First-principles data

- an isolated pair of neutral Y and La atoms, lowest electronic state found, the interaction energy over the bare nuclei's repulsion: scalar-relativistic r²SCAN (remark: not checked against measurements) screening function (0.35 Å apart) 0.0920, screening function (0.4 Å apart) 0.0720, screening function (0.45 Å apart) 0.0581, screening function (0.5 Å apart) 0.0478, screening function (0.6 Å apart) 0.0329, screening function (0.7 Å apart) 0.0224
- an isolated pair of neutral Cr and Cu atoms, lowest electronic state found, the interaction energy over the bare nuclei's repulsion: scalar-relativistic r²SCAN (remark: not checked against measurements) screening function (1.2 Å apart) 0.00345, screening function (1.3 Å apart) 0.00230, screening function (1.4 Å apart) 0.00152, screening function (1.5 Å apart) 0.000973, screening function (1.6 Å apart) 0.000579, screening function (1.8 Å apart) 8.13e-05
- pair of neutral Cl and Zr atoms in vacuum, lowest-energy state found, ratio of the interatomic potential to the unscreened nuclear repulsion: scalar-relativistic r²SCAN (remark: not checked against measurements; r2SCAN's free Zr atom has a configuration that isn't the lowest in CCSD(T)) screening function (0.9 Å apart) 0.0175, screening function (1 Å apart) 0.0125, screening function (1.1 Å apart) 0.00895, screening function (1.2 Å apart) 0.00640, screening function (1.3 Å apart) 0.00448, screening function (1.4 Å apart) 0.00300
- pair of neutral Ne and Cl atoms in vacuum, lowest-energy state found, ratio of the interatomic potential to the unscreened nuclear repulsion: scalar-relativistic r²SCAN (remark: not checked against measurements) screening function (0.125 Å apart) 0.448, screening function (0.15 Å apart) 0.396, screening function (0.2 Å apart) 0.311, screening function (0.25 Å apart) 0.245, screening function (0.3 Å apart) 0.195, screening function (0.35 Å apart) 0.160
- pair of neutral O and Ta atoms in vacuum, lowest-energy state found, ratio of the interatomic potential to the unscreened nuclear repulsion: scalar-relativistic r²SCAN (remark: not checked against measurements; lacks spin-orbit coupling, which matters here) screening function (1.4 Å apart) -0.000734, screening function (1.5 Å apart) -0.00124
- an isolated pair of neutral W atoms, lowest electronic state found, the interaction energy over the bare nuclei's repulsion: scalar-relativistic r²SCAN (remark: not checked against measurements; lacks spin-orbit coupling, which matters here) screening function (1.1 Å apart) 0.00217, screening function (1.2 Å apart) 0.00140, screening function (1.3 Å apart) 0.000869, screening function (1.4 Å apart) 0.000512, screening function (1.5 Å apart) 0.000274, screening function (1.6 Å apart) 0.000118
- an isolated pair of neutral Sn and Pb atoms, lowest electronic state found, the interaction energy over the bare nuclei's repulsion: scalar-relativistic r²SCAN (remark: not checked against measurements) screening function (0.4 Å apart) 0.0601, screening function (0.45 Å apart) 0.0475, screening function (0.5 Å apart) 0.0383, screening function (0.6 Å apart) 0.0260, screening function (0.7 Å apart) 0.0176, screening function (0.8 Å apart) 0.0121
- pair of neutral V and Ta atoms in vacuum, lowest-energy state found, ratio of the interatomic potential to the unscreened nuclear repulsion: scalar-relativistic r²SCAN (remark: not checked against measurements) screening function (0.7 Å apart) 0.0185, screening function (0.8 Å apart) 0.0119, screening function (0.9 Å apart) 0.00769
- pair of neutral P and Sb atoms in vacuum, lowest-energy state found, ratio of the interatomic potential to the unscreened nuclear repulsion: scalar-relativistic r²SCAN (remark: not checked against measurements) screening function (0.7 Å apart) 0.0323, screening function (0.8 Å apart) 0.0224, screening function (0.9 Å apart) 0.0158, screening function (1 Å apart) 0.0114, screening function (1.1 Å apart) 0.00832, screening function (1.2 Å apart) 0.00609
- an isolated pair of neutral He and Ba atoms, lowest electronic state found, the interaction energy over the bare nuclei's repulsion: scalar-relativistic r²SCAN (remark: not checked against measurements) screening function (3.75 Å apart) 0.000198, screening function (4 Å apart) 0.000198
- pair of neutral O and Sb atoms in vacuum, lowest-energy state found, ratio of the interatomic potential to the unscreened nuclear repulsion: scalar-relativistic r²SCAN (remark: not checked against measurements) screening function (1.1 Å apart) 0.00744, screening function (1.2 Å apart) 0.00439, screening function (1.3 Å apart) 0.00224, screening function (1.4 Å apart) 0.000774, screening function (1.5 Å apart) -0.000187, screening function (1.6 Å apart) -0.000786
- pair of neutral Co and Hf atoms in vacuum, lowest-energy state found, ratio of the interatomic potential to the unscreened nuclear repulsion: scalar-relativistic r²SCAN (remark: not checked against measurements; r2SCAN's free Co atom has a configuration that isn't the lowest in CCSD(T); lacks spin-orbit coupling, which matters here) screening function (1.6 Å apart) 1.91e-05, screening function (1.8 Å apart) -0.000162, screening function (2 Å apart) -0.000205
- an isolated pair of neutral Ca and Sr atoms, lowest electronic state found, the interaction energy over the bare nuclei's repulsion: scalar-relativistic r²SCAN (remark: not checked against measurements) screening function (0.25 Å apart) 0.188, screening function (0.3 Å apart) 0.148, screening function (0.35 Å apart) 0.120, screening function (0.4 Å apart) 0.0963, screening function (0.45 Å apart) 0.0767, screening function (0.5 Å apart) 0.0623
- an isolated pair of neutral Be and Au atoms, lowest electronic state found, the interaction energy over the bare nuclei's repulsion: scalar-relativistic r²SCAN (remark: not checked against measurements) screening function (1.6 Å apart) -0.000229, screening function (1.8 Å apart) -0.000941
- an isolated pair of neutral Kr and Te atoms, lowest electronic state found, the interaction energy over the bare nuclei's repulsion: scalar-relativistic r²SCAN (remark: not checked against measurements) screening function (0.3 Å apart) 0.122, screening function (0.35 Å apart) 0.0975, screening function (0.4 Å apart) 0.0776, screening function (0.45 Å apart) 0.0618, screening function (0.5 Å apart) 0.0503, screening function (0.6 Å apart) 0.0348
- pair of neutral K and Zr atoms in vacuum, lowest-energy state found, ratio of the interatomic potential to the unscreened nuclear repulsion: scalar-relativistic r²SCAN (remark: not checked against measurements) screening function (0.25 Å apart) 0.187, screening function (0.3 Å apart) 0.148, screening function (0.35 Å apart) 0.121, screening function (0.4 Å apart) 0.0963, screening function (0.45 Å apart) 0.0770, screening function (0.5 Å apart) 0.0628
- an isolated pair of neutral C and Ne atoms, lowest electronic state found, the interaction energy over the bare nuclei's repulsion: scalar-relativistic r²SCAN (remark: not checked against measurements) screening function (0.07 Å apart) 0.641, screening function (0.1 Å apart) 0.548, screening function (0.125 Å apart) 0.482, screening function (0.15 Å apart) 0.424, screening function (0.2 Å apart) 0.336, screening function (0.25 Å apart) 0.276
- an isolated pair of neutral Rh atoms, lowest electronic state found, the interaction energy over the bare nuclei's repulsion: scalar-relativistic r²SCAN (remark: not checked against measurements) screening function (0.8 Å apart) 0.0151, screening function (0.9 Å apart) 0.00991, screening function (1 Å apart) 0.00659, screening function (1.1 Å apart) 0.00439, screening function (1.2 Å apart) 0.00292, screening function (1.3 Å apart) 0.00192
- pair of neutral Co and Tc atoms in vacuum, lowest-energy state found, ratio of the interatomic potential to the unscreened nuclear repulsion: scalar-relativistic r²SCAN (remark: not checked against measurements; r2SCAN's free Co atom has a configuration that isn't the lowest in CCSD(T); r2SCAN's free Tc atom has a configuration that isn't the lowest in CCSD(T)) screening function (0.9 Å apart) 0.00931, screening function (1 Å apart) 0.00612, screening function (1.1 Å apart) 0.00395, screening function (1.2 Å apart) 0.00248, screening function (1.3 Å apart) 0.00150, screening function (1.4 Å apart) 0.000867
- an isolated pair of neutral Se and Bi atoms, lowest electronic state found, the interaction energy over the bare nuclei's repulsion: scalar-relativistic r²SCAN (remark: not checked against measurements) screening function (0.8 Å apart) 0.0127, screening function (0.9 Å apart) 0.00882, screening function (1 Å apart) 0.00614
- an isolated pair of neutral P and Te atoms, lowest electronic state found, the interaction energy over the bare nuclei's repulsion: scalar-relativistic r²SCAN (remark: not checked against measurements) screening function (0.6 Å apart) 0.0458, screening function (0.7 Å apart) 0.0323, screening function (0.8 Å apart) 0.0226, screening function (0.9 Å apart) 0.0162, screening function (1 Å apart) 0.0119, screening function (1.1 Å apart) 0.00888
- pair of neutral Cl and Tl atoms in vacuum, lowest-energy state found, ratio of the interatomic potential to the unscreened nuclear repulsion: scalar-relativistic r²SCAN (remark: not checked against measurements; lacks spin-orbit coupling, which matters here) screening function (1.6 Å apart) 0.000833, screening function (1.8 Å apart) 0.000157, screening function (2 Å apart) -0.000222, screening function (2.2 Å apart) -0.000429
- an isolated pair of neutral Sb and Au atoms, lowest electronic state found, the interaction energy over the bare nuclei's repulsion: scalar-relativistic r²SCAN (remark: not checked against measurements) screening function (1.5 Å apart) 0.000911, screening function (1.6 Å apart) 0.000594, screening function (1.8 Å apart) 0.000210, screening function (2 Å apart) 2.05e-05, screening function (2.2 Å apart) -6.81e-05, screening function (2.4 Å apart) -0.000104
- pair of neutral Ni and I atoms in vacuum, lowest-energy state found, ratio of the interatomic potential to the unscreened nuclear repulsion: scalar-relativistic r²SCAN (remark: not checked against measurements) screening function (0.7 Å apart) 0.0225, screening function (0.8 Å apart) 0.0157, screening function (0.9 Å apart) 0.0108, screening function (1 Å apart) 0.00728, screening function (1.1 Å apart) 0.00492, screening function (1.2 Å apart) 0.00336
- an isolated pair of neutral Mn and Os atoms, lowest electronic state found, the interaction energy over the bare nuclei's repulsion: scalar-relativistic r²SCAN (remark: not checked against measurements; lacks spin-orbit coupling, which matters here) screening function (1 Å apart) 0.00478, screening function (1.1 Å apart) 0.00307, screening function (1.2 Å apart) 0.00190, screening function (1.3 Å apart) 0.00113, screening function (1.4 Å apart) 0.000633, screening function (1.5 Å apart) 0.000319
- an isolated pair of neutral Na and Tc atoms, lowest electronic state found, the interaction energy over the bare nuclei's repulsion: scalar-relativistic r²SCAN (remark: not checked against measurements; r2SCAN's free Tc atom has a configuration that isn't the lowest in CCSD(T)) screening function (0.8 Å apart) 0.0225, screening function (0.9 Å apart) 0.0166, screening function (1 Å apart) 0.0122, screening function (1.1 Å apart) 0.00894, screening function (1.2 Å apart) 0.00651, screening function (1.3 Å apart) 0.00467
- pair of neutral Tc and I atoms in vacuum, lowest-energy state found, ratio of the interatomic potential to the unscreened nuclear repulsion: scalar-relativistic r²SCAN (remark: not checked against measurements; r2SCAN's free Tc atom has a configuration that isn't the lowest in CCSD(T)) screening function (1.1 Å apart) 0.00592, screening function (1.2 Å apart) 0.00427, screening function (1.3 Å apart) 0.00308, screening function (1.4 Å apart) 0.00219, screening function (1.5 Å apart) 0.00152, screening function (1.6 Å apart) 0.00103
- pair of neutral Y and Os atoms in vacuum, lowest-energy state found, ratio of the interatomic potential to the unscreened nuclear repulsion: scalar-relativistic r²SCAN (remark: not checked against measurements; lacks spin-orbit coupling, which matters here) screening function (1.8 Å apart) -5.61e-05, screening function (2 Å apart) -0.000176
- an isolated pair of neutral V and Br atoms, lowest electronic state found, the interaction energy over the bare nuclei's repulsion: scalar-relativistic r²SCAN (remark: not checked against measurements) screening function (0.25 Å apart) 0.185, screening function (0.3 Å apart) 0.145, screening function (0.35 Å apart) 0.117, screening function (0.4 Å apart) 0.0920, screening function (0.45 Å apart) 0.0723, screening function (0.5 Å apart) 0.0579
- pair of neutral Ne and Ga atoms in vacuum, lowest-energy state found, ratio of the interatomic potential to the unscreened nuclear repulsion: scalar-relativistic r²SCAN (remark: not checked against measurements) screening function (1 Å apart) 0.0109, screening function (1.1 Å apart) 0.00728, screening function (1.2 Å apart) 0.00491, screening function (1.3 Å apart) 0.00336, screening function (1.4 Å apart) 0.00234, screening function (1.5 Å apart) 0.00166
- an isolated pair of neutral Te atoms, lowest electronic state found, the interaction energy over the bare nuclei's repulsion: scalar-relativistic r²SCAN (remark: not checked against measurements) screening function (0.8 Å apart) 0.0160, screening function (0.9 Å apart) 0.0115, screening function (1 Å apart) 0.00813, screening function (1.1 Å apart) 0.00580, screening function (1.2 Å apart) 0.00419, screening function (1.3 Å apart) 0.00306
- an isolated pair of neutral K and Pd atoms, lowest electronic state found, the interaction energy over the bare nuclei's repulsion: scalar-relativistic r²SCAN (remark: not checked against measurements) screening function (1.2 Å apart) 0.00445, screening function (1.3 Å apart) 0.00305, screening function (1.4 Å apart) 0.00203, screening function (1.5 Å apart) 0.00130, screening function (1.6 Å apart) 0.000794, screening function (1.8 Å apart) 0.000204